Formula & Space group & System & Theory & Remark & Result \\
\hline
HfO₁₀V₂W & P4, No. 75 & - & PBEsol & doubtful & electron effective mass 1.00 electron masses \\
carbon diselenide & P4₂/mnm, No. 136 & under 2 GPa pressure & GLLB-SC & - & calculated smallest direct gap 2.742 eV \\
LuBiO4 & P21/c & +1% uniaxial strain along [001] & HSE06 & - & volume 13.2 Å³ per atom \\
Ga2In2P3As & I-4m2 & - & PET-OMAD-S (machine-learned potential) & - & formation energy -0.25 eV per atom \\
Ag₇Al₃ & C2/m, No. 12 & - & SevenNet-l3i5 (machine-learned potential) & - & bulk modulus 90 GPa \\
Cr₃Ti₃V₂ & Immm, No. 71 & - & MACE-MPA-0 (machine-learned potential) & - & bulk modulus 136 GPa \\
Al₂AsGa₂Sb₃ & Fmm2, No. 42 & - & BLYP & - & formation energy -0.38 eV per atom \\
Sb₂SrV & R3̄m, No. 166 & at the lattice parameters of SrZrSb₂ & rVV10 & - & magnetic moment 0.39 μB per atom \\